{"compound": "Al1 Ga1 In1 N3", "space_group": "P3m1", "method": "PBE", "remark": "doubtful", "mean clamped-ion dielectric constant": 6.915, "n_∞ (orientational average)": 2.630}